{"compound": "Li2CuTeS3I", "space_group": "Cm", "method": "PBE", "ΔHf [eV per atom]": -0.58}
{"compound": "AuPd", "space_group": "R3̄m", "system": "cadmium at the gold position, +0.8% biaxial strain in the (0001) plane (cubic {111}), 1 in 16 substituted", "method": "revPBE", "density of states within about 0.4 eV of the Fermi energy [states/eV per atom]": 0.575}
{"compound": "MnFeNi2", "space_group": "Pmmm", "method": "MEAM (force field)", "remark": "not the ground state", "bulk modulus B0 [GPa]": 173}
{"compound": "GeBiSb₃Te₇", "space_group": "P3m1", "method": "r2SCAN+rVV10", "theoretical widest band gap in the vicinity of the Fermi level [eV]": 0.425, "theoretical HOMO-LUMO energy gap ΔEHL [eV]": 0.425}
{"compound": "NiCr2Se4", "space_group": "Fd-3m", "method": "LDA", "remark": "doubtful", "net magnetic moment μ [μB/atom]": 0.63}
{"compound": "ordered Ga₀.₆Al₀.₄As₀.₈Sb₀.₂", "space_group": "R3m", "method": "PBEsol", "length of lattice vector a [angstrom]": 4.078, "c-axis lattice parameter [angstrom]": 50.02, "density ρ [g/cc]": 4.733, "average nearest-neighbor distance ⟨dNN⟩ [angstrom]": 2.473, "smallest interatomic separation [angstrom]": 2.453}
{"compound": "Cu2Sb-type diiron arsenide", "method": "r2SCAN", "density of states within about 0.2 eV of the Fermi energy [states/eV per atom]": 0.670, "spin polarization P close to the Fermi level [%]": -37.42, "highest spin moment of any atom [Bohr magnetons]": 2.906, "experiment": "ordered moment = 1.28 μB (Cu2Sb type, for Fe, site M(I))"}
{"compound": "TiSiC2", "space_group": "P63mc", "system": "(11-20) surface, 4.8 Å film", "method": "PBEsol", "ionization energy [eV]": 4.48}
{"compound": "caesium", "system": "(110) surface slab, ca. 8 Å thick, outermost cesium exchanged for barium", "method": "PBEsol", "E_vac − EF [eV]": 2.46}
{"compound": "3C-carborundum (110) surface", "system": "d_slab = 6.2 Å, hydrogen termination", "method": "WC", "remark": "doubtful: it includes the strain energy of another functional's geometry", "E_surf with the bulk solid and H₂ molecules as reference states [J/m²]": -0.036}
{"compound": "ordered Mg₀.₅Zn₀.₅HfO₃", "space_group": "R3", "method": "r2SCAN", "volume per atom [Å³/atom]": 11.4}
{"compound": "WMoTe4", "system": "As substituting for Te (site 4 of 4) in a sheet, 4.17% As", "method": "PBEsol", "geometric thickness (center to center of the outermost atoms) [angstrom]": 4.222, "average of the 3 shortest interatomic distances from the doping site [angstrom]": 2.542, "relative change in area per atom [%]": 0.462}
{"compound": "VGaGe₂ (112̄0) surface", "space_group": "P3m1", "system": "t_film = 6.2 Å", "method": "PBEsol", "remark": "doubtful: the cell's symmetry or starting geometry may have kept it from a lower structure", "average nearest-neighbor distance ⟨dNN⟩ [angstrom]": 2.498, "geometric slab thickness excluding atomic radii [angstrom]": 4.872, "smallest interatomic separation [angstrom]": 2.437}
{"compound": "lanthanum nickel dicarbide", "system": "(010) surface slab, ca. 9 Å thick, in the ordered crystal's own setting, outermost C sites occupied by Si", "method": "r2SCAN", "net magnetic moment μ [μB/atom]": 0.10}
{"compound": "Ga4Te3S", "space_group": "P3m1", "system": "Pb substituting for Ga (site 1 of 4), under -2% of biaxial strain in the (0001) plane, 1 in 16", "method": "PBE+D3(BJ)", "remark": "doubtful", "total spin moment ms of the cell [Bohr magnetons]": 0.251, "highest spin moment of any atom [Bohr magnetons]": 0.028}
{"compound": "hexagonal close-packed germanium (0001) surface", "system": "t_film = 5.0 Å", "method": "PBEsol", "density of states within about 0.2 eV of the Fermi energy [states/eV per atom]": 0.270}